MgCa2S3 in Immm
functional: r2SCAN+SOC
reciprocal of the direction-averaged inverse hole effective mass: 0.566 m_0

Cu2HgBr3I in P1
functional: GFN1-xTB (tight binding)
remark: doubtful
reciprocal of the direction-averaged inverse hole effective mass: 3.931 m_0